According to DFT-PBE, TiNiIn (space group Amm2, No. 38) has a density of states N(E) averaged over approximately E_F ± 0.4 eV of 0.915 states/eV per atom, a spin polarisation of the electronic states near the Fermi level of 6.06 % and a maximum site-projected spin moment of 0.632 μB. At the DFT-PBE level, W3Co8Al (space group R3m, No. 160) shows a density of states N(E) averaged over approximately E_F ± 0.4 eV of 1.399 states/eV per atom, a spin polarisation of the electronic states near the Fermi level of -22.86 % and a maximum site-projected spin moment of 0.910 μB. At the DFT-PBEsol level, Fe3N4 (space group Fd-3m) shows a density of states N(E) averaged over approximately E_F ± 0.4 eV of 0.700 states/eV per atom, a spin polarisation of the electronic states near the Fermi level of -27.02 %, a maximum site-projected spin moment of 1.404 μB, a G_Hill of 103.9 GPa, a Young's modulus (Voigt–Reuss–Hill average) of 279.3 GPa and an elastic stiffness c11 of 441.0 GPa. At the DFT-PBEsol level, Ti2GeSi3 (space group Aem2, No. 39) (using the W2GeSi3 cell parameters) shows a density of states N(E) averaged over approximately E_F ± 0.4 eV of 0.766 states/eV per atom. At the PBEsol+SOC level, La3Pt3Sb4 (space group I-43d, No. 220) (using the La3Pt3Bi4 cell parameters) shows a density of states N(E) averaged over approximately E_F ± 0.4 eV of 0.809 states/eV per atom. At the DFT-PBE level, TaSiC2 (space group P3m1, No. 156) (P3m1 ordered phase, 38% dissimilar pairs) shows a density of states N(E) averaged over approximately E_F ± 0.4 eV of 0.313 states/eV per atom. According to DFT-PBEsol, VO2 (space group I4/mmm) (+1% uniaxial strain along [001]) has a density of states N(E) averaged over approximately E_F ± 0.4 eV of 0.479 states/eV per atom, a spin polarisation of the electronic states near the Fermi level of 53.36 %, a maximum site-projected spin moment of 0.712 μB, an E_strained − E_unstrained of 0.311 meV atom⁻¹ and a uniaxial stress σ (positive in tension) of 0.490 GPa. According to AM05, MgSn2O3 (space group Cmc2_1, No. 36) (using the MgZn2O3 cell parameters) has a density of states N(E) averaged over approximately E_F ± 0.4 eV of 0.236 states/eV per atom.